Calculated properties

r²SCAN ΔSCF on r²SCAN+rVV10 geometries gives an N atom (bonded to 2 H and C, and to Hf of the surface; donating an H bond to O) of intact adsorbed aniline on bare monoclinic HfO2(-111) (coverage 0.76 per nm²) (remark: its lab check passed, but had no case like this) an EB(N 1s) (adsorbate-free surface E_vac = 0, calibrated to one experimental line) of 405.42 eV.
r²SCAN on HSE06 geometries gives the Vac_Ga-B_Ga associate in wurtzite gallium nitride (charge -1, spin 1, about C1 symmetry, nucleus: Ga with 4 N at 1.92 to 1.96 Å, 5.26 Å from the atom with the most spin) a ⁶⁹Ga quadrupole coupling constant of 11.8 MHz and a spin density integrated over the atom's Voronoi cell of -0.007 electrons.
HSE06 + Boltzmann transport with a constant mean free path gives Pu2C3-type lanthanum sesquicarbide (r2SCAN structure) (remark: the same calculation in r2SCAN missed its lab check) a Hall carrier density at 295 K from the absolute value of the average Hall coefficient of 1.75 ×10²² cm⁻³ and a μH/λ at 295 K (mean free path λ in nm) of 0.584 cm²/(V s).
r2SCAN meta-GGA predicts that an O atom (neighbours Ga at 1.81 Å (which has 4 O), Zn at 1.88 Å (4 O), Ga at 1.88 Å (3 O); 2.51 Å from the defect) at an O vacancy holding one H (charge 0; as H on metal; the missing O was bonded to 2 Ga and 2 Zn; nearest metals Ga at 1.9 Å, Zn at 2.1 Å, Ga at 2.1 Å, Zn at 3.2 Å and Ga at 3.2 Å) in amorphous oxide of Ga and Zn in the atomic ratio 2:1 (remark: a learned potential made the glass; this form is never the stable one in HSE06) has a s-channel spin population in the atom's projector augmented-wave sphere of 0.002 electrons and a p-projected spin density integrated over the atomic PAW sphere of 0.033 electrons.
r²SCAN on HSE06 geometries predicts that the Mg_Si defect in diamond cubic silicon [Fd-3m] (charge +1, spin 3/2, about Td symmetry, nucleus: Si with 3 Si at 2.33 Å and 1 Mg at 2.59 Å, 2.59 Å from the atom with the most spin, mean of 4 alike) (remark: a mean over unlike nuclei or directions; the isotropic part lacks core polarization) has a ²⁹Si Fermi contact term of -23.9 MHz and an anisotropic part b of the silicon-29 hyperfine interaction (where A∥ = a + 2b) of -11.4 MHz.
r2SCAN meta-GGA predicts that a Si atom (bonded to 3 O at 1.63 to 1.67 Å and 1 Si at 2.49 Å; 1.3 Å from the defect's centre; 4.4 Å into the amorphous SiO2 from the electrode's outer plane) at an O vacancy (3.8 Å into the amorphous SiO2 from the electrode's outer plane) in a stack of Ru(0001)/amorphous SiO2/Ru(0001) with an excess of 1.1 O atoms nm⁻² (remark: one small model of the interface) has a Bader atomic charge QB(Si) in the electronic ground state of 2.44 e and a screening charge (electrons gained) on the core-hole atom in bands within roughly 1 eV of EF of 0.01.
r2SCAN meta-GGA predicts that interstitial H next to interstitial O in monoclinic ZrO2 [P21/c] (charge -1) has an atoms-in-molecules (AIM) charge of one oxygen atom 0.5 Å from the defect's center of -1.32 e, an atoms-in-molecules (AIM) charge of one oxygen atom 2.2 Å from the defect's center of -1.30 e, an atoms-in-molecules (AIM) charge of one oxygen atom 2.3 Å from the defect's center of -1.35 e, a Bader charge of one O atom 2.4 Å from the defect center (lower value of the 2 types at that distance) of -1.37 e, a net Bader charge of one oxygen atom located 2.4 Å from the center of the defect, for the higher-valued of 2 kinds of site there of -1.28 e and a ⟨q_Bader⟩ over 2 Zr atoms at 2.4 Å from the defect centre of 2.66 e.
B2GP-PLYP-D3(BJ)//ωB97X-D3(BJ) predicts that the gas-phase dissociation WO2(NH2)2 → WO2(NH2) + NH2 (remark: not checked against measurements) has a 0 K bond dissociation energy of 4.38 eV.
transition-state theory on r²SCAN+rVV10 gives the reaction C5H9O2* + H2O → tBuCOOH + OH* at a full inhibitor layer of pivalic acid (bound by tBuCOOH + OH* → C5H9O2* + H2O; 2.8 per nm²) on amorphous SiO2 surface bearing 4.1 OH groups per nm² (1.45 nm² cell, gas at 10 Pa) (remark: this method missed its lab check on layers' densities and losses; one patch of a glass that a learned potential made; the slab has a lower form) an activation energy from the local Arrhenius slope for gaseous product desorption at 250 °C of 0.55 eV, a log10 of the prefactor of desorption of the gaseous product in s⁻¹ at 250 °C of 16.6 and a log10 of the rate coefficient for desorption of the gaseous product in s⁻¹ at 250 °C of 11.4.
r²SCAN+rVV10 predicts that a 5-layer stack of WS2 in AbA BcB CbC BcB CbC stacking (sites lettered from the bottom, anions in capitals) has a lattice constant (fixed at the monolayer value) of 3.173 Å.
ωB97X-D3(BJ) gives gaseous MoCl3(OtBu) (name: (tert-butoxo)trichloromolybdenum) a min. Mo-Cl distance (centre to ligand) of 2.243 Å, a largest Mo–Cl separation between centre and ligand of 2.257 Å, an interatomic distance d(Mo-O) of 1.823 Å, a smallest Cl–Mo–Cl bond angle of 103 degrees, a widest Cl–Mo–Cl angle of 110 degrees and a smallest Cl–Mo–O valence angle of 107 degrees.
ωB97X-D3(BJ) predicts that gaseous H2O⁺ (doublet, cation of: water) has a distance from central O to ligand H of 1.005 Å and a θ(H–O–H) of 110 degrees.
r2SCAN meta-GGA predicts that an O atom (bonded to 2 In and 2 Zn; 3.53 Å from the defect) at an O vacancy holding one H (charge +1; as H on metal; the missing O was bonded to 1 In, 1 Ga and 1 Zn; nearest metals In at 2.1 Å, Zn at 2.4 Å, Ga at 3.3 Å, In at 3.5 Å and Zn at 3.7 Å) in amorphous InGaZnO4 with a low mass density of 5.24 g cm⁻³ (remark: such values missed their lab check; a learned potential made the glass; includes a lasting rearrangement of the glass) has a ¹⁷O quadrupole coupling C_Q (eQV_zz/h) of -1.75 MHz and an EFG tensor asymmetry of 0.56.
r²SCAN+rVV10 gives layered hexagonal AlN alloyed with Sc (50% of the cation sublattice), flat layers imposed (clamped to the wurtzite phase's (0001) plane at -1% biaxial strain, one quasi-random Al24Sc24N48 cell) a cell volume per cation of 21.86 Å^3, a c/a of 1.342 and a σin-plane, mean (+ tensile, − compressive) of -20.5 GPa.
ωB97M-V/C-PCM//B3LYP-D4 predicts that the aqueous reaction HF + Zn(OH)(OGa(OH)2(H2O))(H2O)2 → GaF(OH)2(H2O) + Zn(OH)2(H2O)2 (undissociated molecules at 1 mol/L in pure water, no explicit solvent) (remark: checked against only a few measurements) has a Gibbs free energy change for the reaction at 25 °C of 46.2 kJ mol⁻¹.
r2SCAN meta-GGA predicts that the Vac_Ir-Re_Ir associate in face-centered cubic iridium (in the lowest form on its migration path) (remark: a rival form or path lies close; the same calculation in PBEsol missed its lab check) has a one third of the trace of the isotropic elastic dipole tensor, Tr(P)/3 (positive if the defect expands the lattice) of -12.1 eV.